DFT results

Cs3K2AgSb2 in R-3m, rhombohedral, -1.5% biaxial strain in the (0001) plane by HSE06 hybrid DFT => calculated band-gap energy 1.6 eV